Simulation summary

Task: estimate the revTPSS result for the neutral N_i defect in C15 Laves phase BaPd2 (24-atom supercell) (remark: doubtful).
Answer: DOS near EF (about ±0.4 eV) 0.315 states/eV per atom

Task: estimate the SCAN result for the neutral O_i defect in Na6HgSb in #187 (24-atom supercell).
Answer: DOS near EF (about ±0.4 eV) 0.331 states/eV per atom

Q: What does GGA-PBE give for the neutral Vac_N defect in B1 zirconium mononitride (32-atom supercell)?
A: The DOS near EF (about ±0.4 eV) is 0.351 states/eV per atom.

Q: What does GGA-PBEsol give for Zn substituting for Ni in LaNiSi in I41md (under -1.5% of biaxial strain in the (001) plane (on the ordered crystal's own axes), 1 in 10)?
A: The DOS near EF (about ±0.4 eV) is 0.791 states/eV per atom.

Q: What does r²SCAN give for P substituting for Ge (site 1 of 7) in PbGe7 in P3m1 (1 in 28)?
A: The DOS near EF (about ±0.4 eV) is 0.182 states/eV per atom.

Q: What does r²SCAN+D4 give for In2Bi in #194?
A: The DOS near EF (about ±0.4 eV) is 0.426 states/eV per atom.

Q: What does GGA-PBEsol give for the P_Te defect (next to 1 Hf and 2 Pt) in a sheet of HfPtSe3Te (P doping level: 25%)?
A: The DOS near EF (about ±0.4 eV) is 0.180 states/eV per atom.

Task: estimate the GGA-PBEsol result for the neutral Vac_Al defect (5-fold site) in BaAl4 in #71 (25-atom supercell at -3% (100) epitaxial strain).
Answer: DOS near EF (about ±0.4 eV) 0.346 states/eV per atom

Q: What does GGA-PBE give for the neutral Vac_Ti defect in TiN (titanium mononitride) (32-atom supercell)?
A: The DOS near EF (about ±0.4 eV) is 0.429 states/eV per atom.

Task: estimate the GGA-PBEsol result for Sn substituting for Si in LaCuSi in P63/mmc (1 in 8).
Answer: DOS near EF (about ±0.4 eV) 0.606 states/eV per atom

Q: What does r²SCAN give for Nb (niobium metal)?
A: The DOS near EF (about ±0.4 eV) is 1.342 states/eV per atom.

Q: What does GGA-PBE give for the neutral Vac_Ti defect in TiTaNi4 in #216 (24-atom supercell)?
A: The DOS near EF (about ±0.4 eV) is 1.111 states/eV per atom.

Q: What does LDA give for the Li_Fe defect in a sheet of FeS (ferrous sulfide) (Li doping level: 5.56%)?
A: The DOS near EF (about ±0.4 eV) is 0.529 states/eV per atom.

Task: estimate the GGA-PBEsol result for the S_P defect (next to 2 Nb and 4 Ta) in ordered Ta0.5Nb0.5P in #25 (S doping level: 12.5%) (remark: doubtful: the average over energy may be far from the value at the Fermi level itself, and can even change the other way).
Answer: DOS near EF (about ±0.4 eV) 0.210 states/eV per atom

Task: estimate the r²SCAN result for the As_P defect (site 3 of 3) in Sr2Cu6P5 in #69 (1 in every 10 substituted).
Answer: DOS near EF (about ±0.4 eV) 0.203 states/eV per atom

Task: estimate the GGA-PBEsol result for ordered GaSb0.75P0.25 in #215.
Answer: DOS near EF (about ±0.4 eV) 0.040 states/eV per atom

Task: estimate the GGA-PBE result for the Ga_Si defect in L12 trinickel silicide (1 in every 8 substituted) (remark: doubtful).
Answer: DOS near EF (about ±0.4 eV) 0.583 states/eV per atom

Task: estimate the GGA-PBE result for ordered W0.25Mo0.75N in #42.
Answer: DOS near EF (about ±0.4 eV) 0.528 states/eV per atom

Q: What does GGA-PBE give for NbAsI in #8?
A: The DOS near EF (about ±0.4 eV) is 0.564 states/eV per atom.

Q: What does MS2 give for the Sb_Ta defect in TaMoS2Se2 in #156 (1 in every 4 substituted)?
A: The DOS near EF (about ±0.4 eV) is 0.238 states/eV per atom.

Task: estimate the r²SCAN result for a neutral Sb vacancy in TaCoSb in F-43m (24-atom cell) (remark: doubtful).
Answer: DOS near EF (about ±0.4 eV) 0.496 states/eV per atom

Q: What does GGA-PBEsol give for In2PSb in P3m1?
A: The DOS near EF (about ±0.4 eV) is 0.073 states/eV per atom.

Q: What does optB88-vdW give for the Ba_Cs defect in CsHg2 in #227 (1 in every 8 substituted) (remark: doubtful)?
A: The DOS near EF (about ±0.4 eV) is 0.604 states/eV per atom.

Q: What does GGA-PBE give for the Ta_Nb defect in WNbSi4 in #12 (1 in every 6 substituted)?
A: The DOS near EF (about ±0.4 eV) is 0.265 states/eV per atom.